r2SCAN+rVV10 gives Cl8 K1 Pb2 Sb1 (space group P2/m, no. 10) a field gradient Vzz (K) of 1.21 ×10²¹ V/m², a field gradient's asymmetry (K) of 0.18, a quadrupole coupling size (K) of 1.76 MHz, a highest NQR line (K) of 0.886 MHz, a field gradient Vzz (Pb) of -9.20 ×10²¹ V/m² and a field gradient's asymmetry (Pb) of 0.69.

r2SCAN+U predicts that Co2 Cr1 F8 Na1 (space group Cmmm, no. 65) has a field gradient Vzz (Na) of -1.43 ×10²¹ V/m², a field gradient's asymmetry (Na) of 0.84, a quadrupole coupling size (Na) of 3.60 MHz, a highest NQR line (Na) of 2.00 MHz, a field gradient Vzz (Co) of -9.60 ×10²¹ V/m² and a field gradient's asymmetry (Co) of 0.20.